With DFT (PBEsol), we obtain for MnFe<sub>3</sub>Pt<sub>2</sub>Ni<sub>2</sub> (space group No. 47) a ΔE<sub>f</sub> of -0.1 eV atom⁻¹.
With DFT (PBE), we obtain for Ti<sub>4</sub>MoN<sub>5</sub> (space group No. 166) (remark: doubtful: it includes the strain energy of another functional's geometry) a ΔE<sub>f</sub> of -1.6 eV atom⁻¹.
With DFT (LDA), we obtain for LaYO<sub>3</sub> (lanthanum yttriate) (space group No. 156) (remark: doubtful: it includes the strain energy of another functional's geometry) a ΔE<sub>f</sub> of -3.8 eV atom⁻¹.
With PET-OMat-S (machine-learned potential), we obtain for Ti2Pt2GeSi (space group P-4m2) a ΔE<sub>f</sub> of -0.9 eV atom⁻¹.
Calculations on SnPb<sub>3</sub>Ge<sub>4</sub> (space group No. 156) with PET-MAD-S 1.6 (machine-learned potential) yield a ΔE<sub>f</sub> of 0.2 eV atom⁻¹.
Calculations on TiNiSi<sub>2</sub> (space group No. 31) with DFT (PBE) (remark: doubtful: it includes the strain energy of another functional's geometry) yield a ΔE<sub>f</sub> of -0.5 eV atom⁻¹.
With DFT (r2SCAN), we obtain for Ga<sub>4</sub>AlP<sub>4</sub>As (space group No. 160) (remark: doubtful: it includes the strain energy of another functional's geometry) a ΔE<sub>f</sub> of -0.5 eV atom⁻¹.
With DFT (LDA), we obtain for Sn<sub>3</sub>GeS<sub>4</sub>Se<sub>4</sub> (space group No. 164) (remark: doubtful: it includes the strain energy of another functional's geometry) a ΔE<sub>f</sub> of -0.3 eV atom⁻¹.